| formula | symmetry | method | elastic constant C44 [GPa] | polycrystalline Poisson's ratio ν (Hill average) | isotropic aggregate V_P [km s⁻¹] | aggregate shear-wave velocity V_S [km s⁻¹] | Debye temperature (elastic) [K] |
|---|---|---|---|---|---|---|---|
| tetragonal KLiTe | P4/nmm | PBEsol | 10.59 | 0.251 | 3.382 | 1.949 | 209.6 |